First-principles data

When a free-standing (001) nanofilm (thickness 0.78 nm) of tetragonal MoSi₂ (molybdenum disilicide) [I4/mmm, #139] (6-atomic-layer slab, Si-terminated on both sides, unrelaxed spacing of 1.29 Å to the subsurface Mo layer, ordered O adlayer of 9.7 atoms/nm² on the top surface) is calculated with RPBE on rescaled r²SCAN geometries (remark: not checked against measurements; partly reconstructed from the ideal cut), the oxygen adsorption energy ΔE_ads per adatom (referenced to ½ O₂, negative if favorable, without zero-point correction) is -2.66 eV.